DFT results

crystal & space group & functional & result \\
\hline
Cu2CoSbO5 & P21/c & r2SCAN+U+rVV10 & density 5.98 g/cm³; E_hull (compound itself excluded from the hull) 72 meV per atom \\
FePd6 & C2/m & r²SCAN & largest atomic magnetic moment 3.59 Bohr magnetons; saturation magnetization 0.62 T; absolute spin polarisation at the Fermi level 61 % \\
Cu5FeSc5CrO13 & P3m1 & r2SCAN+U & modulus of rigidity 50 GPa; Young's modulus E 136 GPa \\
HfLaNbO₅ & R3̄m & r²SCAN & cell volume per atom 14.1 Å3/atom \\
AgHf₂Se₄ & P2/m & r2SCAN+rVV10 & E_f -1.29 eV atom⁻¹ \\
BaCaPd2O5 & P4/nbm & r²SCAN & magnetic moment 0.00 μ_B/atom \\
HfVO3 & Pnma & r2SCAN+U & density 8.28 g/cm³; E_hull (compound itself excluded from the hull) 115 meV per atom \\
Be5P3 & I-4m2 & r2SCAN+rVV10 & E_f -0.12 eV atom⁻¹ \\